| formula | space group | system | functional | remark | result |
|---|---|---|---|---|---|
| TlI-type thallium(I) bromide | - | - | r2SCAN+rVV10 | - | Tl–Br nearest-neighbor distance 3.11 Å |
| C₁₂H₁₀Cl₂HgN₂O₄ | P1̄ | mobile electrons | r2SCAN with spin–orbit coupling | The electrons are so heavy that they may hop rather than move in bands, which the calculation assumes | thermoelectric power (TEP) at 900 K with doping of 1e+18 per cubic centimetre -765 μV/K; thermoelectric power (TEP) at 900 K with doping of 1e+19 per cubic centimetre -566 μV/K; thermoelectric power (TEP) at 900 K with doping of 1e+20 per cubic centimetre -368 μV/K; thermoelectric power (TEP) at 900 K with doping of 1e+21 per cubic centimetre -173 μV/K |
| Si₂Se₃S | Cm | mobile electrons | r2SCAN with spin–orbit coupling | - | maximum power factor per unit relaxation time (PF/τ) at 300 K 4.8 ×10¹⁰ W/(m K² s); maximum power factor per unit relaxation time (PF/τ) at 600 K 13 ×10¹⁰ W/(m K² s); maximum power factor per unit relaxation time (PF/τ) at 900 K 25 ×10¹⁰ W/(m K² s) |
| Ba₃Si₄P₆ | P2₁/m | mobile electrons | r2SCAN with spin–orbit coupling | The undoped crystal's own electrons and holes change the coefficient by 10 μV/K or more up to 10¹⁸ per cm³ at 900 K, and the second set's often at heavier doping and lower temperature too. Those values hang on the gap, and on giving electrons and holes the same relaxation time. r2SCAN usually makes a gap too narrow. HSE06 gives these bands a gap of 1.08 eV | maximum power factor per unit relaxation time (PF/τ) at 300 K 5.9 ×10¹⁰ W/(m K² s); maximum power factor per unit relaxation time (PF/τ) at 600 K 17 ×10¹⁰ W/(m K² s); maximum power factor per unit relaxation time (PF/τ) at 900 K 29 ×10¹⁰ W/(m K² s) |
| Rb₂Ni₃S₄ | Fmmm | at 600 K | r2SCAN | - | phonon frequency below which 50% of the heat is carried 56 1/cm; phonon frequency below which 90% of the heat is carried 172 1/cm |
| Ca₃Ta₂O₈ | I4₁/a | - | HSE06 | - | high-frequency dielectric constant ε∞ 3.67; RI 1.92; double refraction 0.004; electronic zero-frequency reflectivity R(0) 0.099; optical polarizability 19.2 Å³ per formula unit |
| CaSeO₃ (calcium selenite) | P2₁/c | - | r2SCAN | - | frequency of the strongest IR mode 732 1/cm; IR intensity of the most intense mode 634 km/mol; ΣI_IR 2753 km/mol; maximum polar-mode LO frequency ωLO 859 1/cm |
| Ba₃SrMg₂Si₄O₁₄ | Cm | - | r2SCAN | - | frequency of the strongest IR mode 974 1/cm; IR intensity of the most intense mode 2561 km/mol; ΣI_IR 14233 km/mol; maximum polar-mode LO frequency ωLO 1059 1/cm |
| InSiTe | R3̄m | mobile electrons | HSE06 with spin–orbit coupling | - | thermoelectric power (TEP) at 300 K with doping of 1e+18 per cubic centimetre -355 μV/K; thermoelectric power (TEP) at 300 K with doping of 1e+19 per cubic centimetre -170 μV/K; thermoelectric power (TEP) at 300 K with doping of 1e+20 per cubic centimetre -92 μV/K; thermoelectric power (TEP) at 300 K with doping of 1e+21 per cubic centimetre -31 μV/K |
| wurtzite beryllium selenide | P6₃mc | at 300 K | r2SCAN | - | 50% thermal conductivity accumulation frequency at 100 nm grain size 134 1/cm; 90% thermal conductivity accumulation frequency at 100 nm grain size 183 1/cm |
| ScAlN₂ | Pmc2₁ | - | r2SCAN | - | RMS displacement per Cartesian direction of N atoms at 0 K 5.2 pm; RMS displacement per Cartesian direction of N atoms at 300 K 7.0 pm; RMS displacement per Cartesian direction of Al atoms at 0 K 4.4 pm; RMS displacement per Cartesian direction of Al atoms at 300 K 6.4 pm; RMS displacement per Cartesian direction of Sc atoms at 0 K 4.0 pm; RMS displacement per Cartesian direction of Sc atoms at 300 K 6.6 pm |
| BaYCuSeS₂ | Cmcm | valence-band holes | HSE06 with spin–orbit coupling | - | maximum S²σ/τ at 300 K for abs(S) ≥ 100 μV/K 6.6 ×10¹⁰ W/(m K² s) |